DFT results

Formula, Case, Theory, Remark, Result
"Zn-O bond cleavage in Zn(OH)(H2O)2-OIn(OH)2(H2O) (a cluster model for In, Ga, Zn or Sn oxides such as IGZO or ITO) by OH⁻ in aqueous solution", "reactants plus 3 explicit H2O, etchant conc. 1 M, hydrolysis route", r2SCAN-D4/SMD//B3LYP-D4, "this method missed its lab check; the change with temperature is unreliable; the metal has fewer neighbors than in many solids, so may react far more easily than its film; the metal may hold too few waters; ωB97M-V's barriers on metals are below measured ones; forms with a further bridge, which can be much lower, were left out", "log10 of the Eyring rate per bond in s⁻¹ (80 °C, 1 mol/L of etchant) 5.3"
neutral aqueous hydrolysis of the Si-O bond in the HSQ model cluster SiH2(OH)-OSiH3, "associative mechanism, in pure water, 3 extra water molecules treated explicitly", PBE0-D3(BJ)/SMD//B3LYP-D4, this method missed its lab check; the change with temperature is unreliable, "log10 of the Eyring rate per bond in s⁻¹ (80 °C, in pure water) -0.1; log10 of the Eyring rate per bond in s⁻¹ (160 °C, in pure water) 0.6"
F⁻-mediated splitting of Si(GeH3)3-GeH3 (SiGe model cluster) at its Si–Ge bond under aqueous conditions, "with 3 extra explicit water molecules and 1 M etchant, via an associative route", r2SCAN-D4/SMD//B3LYP-D4, this method missed its lab check; the change with temperature is unreliable; ωB97M-V's barriers for Ge and SiGe are far above those from measured etch rates, "log10 of the Eyring rate per bond in s⁻¹ (80 °C, 1 mol/L of etchant) -3.8"
"aqueous reaction of H3PO4 with [Ga(OH)3-NH2]⁻, a cluster representing GaN in base, to break the Ga-N bond", "3 additional explicit waters, etchant concentration 1 mol/L, via initial coordination of the entering group to the metal", r2SCAN-D4/SMD//B3LYP-D4, "this method missed its lab check; the change with temperature is unreliable; the metal has fewer neighbors than in many solids, so may react far more easily than its film; the metal may hold too few waters; ωB97M-V's barriers on metals are below measured ones", "log10 of the Eyring rate per bond in s⁻¹ (80 °C, 1 mol/L of etchant) 8.0; log10 of the Eyring rate per bond in s⁻¹ (160 °C, 1 mol/L of etchant) 8.9"